First-principles data

Compound & System & Theory & Remark & Result \\
\hline
dissociation step *CCO → *CO + *C on the (111) facet of Mo & - & RPBE//rev-vdW-DF2 & not checked against measurements & reaction energy (each species adsorbed separately) 0.52 eV \\
the reaction Ru(CH3C(CH)CHC(CH2)CH3)* → Ru* + CH3C(CH)CHC(CH2)CH3* on Ru(0001) & - & optB88-vdW//rev-vdW-DF2 & this method puts whole depositions too far uphill & reaction energy (each species adsorbed separately) -0.30 eV \\
amorphous Si3N4 surface with 4.3 NH2 nm⁻² and 4.3 NH nm⁻² & reaction [CHO2]* + Hf(NMe2)4 → NMe2* + [CHO2]Hf(NMe2)3 (Hf(NMe2)4 = tetrakis(dimethylamido)hafnium) at a full inhibitor layer of HCOOH (bound by HCOOH + NH2* → CHO2* + NH3; 4.3 per nm²), 1.16 nm² cell & r²SCAN+rVV10 & not checked against measurements; its edge-sharing tetrahedra may be unusually reactive; one patch of a glass that a learned potential made; other bonds change too; the slab has a lower form & reaction energy (from the separated reactants to the adsorbed products) -2.14 eV; reaction energy (from the separated reactants to the separated products) -0.54 eV \\
reaction SiCl2OCH(CH2N(CH3)2)(CH3)* → SiClOCH(CH2N(CH3)2)(CH3)* + Cl* on Ni/Si-terminated NiSi(010) (axes b < a < c) & - & r²SCAN+rVV10//rev-vdW-DF2 & not checked against measurements; the surface itself rearranges & reaction energy (each species adsorbed separately) -0.26 eV \\
H-precovered GaN(0001), reaction site excepted & reaction CH3* + H* → CH4(g) (recombinative desorption) at two neighbouring top atoms (Al-CH3 and Ga-H), H on three top atoms in four, 1.05 nm² cell & HSE06-D3(BJ)//r²SCAN+rVV10 & not checked against measurements & reaction energy (to the separated products) 2.26 eV \\
surface reaction RuO(OH)* + H* → RuO* + H2O* on the Al-terminated RuAl(100) surface & - & RPBE//rev-vdW-DF2 & this method puts whole depositions too far uphill & reaction energy (each species adsorbed separately) 1.04 eV \\
Ta(N(CH3)2)4 → Ta(N(CH3)2)3 + N(CH3)2 (all species adsorbed, TaSi2(10-12), Si termination) & - & RPBE//rev-vdW-DF2 & this method puts whole depositions too far uphill & reaction energy (each species adsorbed separately) -1.79 eV \\
reaction Ni(CH3N(CH3)CH2CHN(CH3)CH3)* → Ni* + CH3N(CH3)CH2CHN(CH3)CH3* on Ni-terminated δ-Ni2Si(100) (axes b < a < c) & - & optB88-vdW//rev-vdW-DF2 & this method puts whole depositions too far uphill & reaction energy (each species adsorbed separately) 0.10 eV \\
amorphous Al2O3 with 7.2 OH per nm² & reaction [C2H5O]* + Ru(tmm)(CO)3 → [C2H5O]Ru(tmm)(CO)2* + CO (Ru(tmm)(CO)3 = tricarbonyl(trimethylenemethane)ruthenium) at a full inhibitor layer of ethanol (bound by EtOH + OH* → C2H5O* + H2O; 5.4 per nm²), less one molecule per cell,, 1.11 nm² cell & optB88-vdW//r²SCAN+rVV10 & not checked against measurements; one patch of a glass that a learned potential made; the separated products may be too high; the slab has a lower form & reaction energy (from the separated reactants to the separated products) 0.97 eV \\
reaction Ir(C2H4)2(Cp)* → Ir(C2H4)(Cp)* + C2H4* on Ir(111) & - & optB88-vdW//rev-vdW-DF2 & this method puts whole depositions too far uphill & reaction energy (each species adsorbed separately) -2.44 eV \\
the reaction SiI3N(CH3)2* → N(CH3)2* + SiI3* on Si-terminated NbSi2(10-12) & - & optB88-vdW//rev-vdW-DF2 & not checked against measurements & reaction energy (each species adsorbed separately) -1.25 eV \\
the reaction AlClI* → AlCl* + I* on Al/Rh-terminated RhAl(110) & - & optB88-vdW//rev-vdW-DF2 & this method puts whole depositions too far uphill; a pose with a barely broken bond is lower & reaction energy (each species adsorbed separately) -0.58 eV \\